First-principles data

Ba7Sr2 [P-62m, #189] by r²SCAN -> net moment 0.0 μB/atom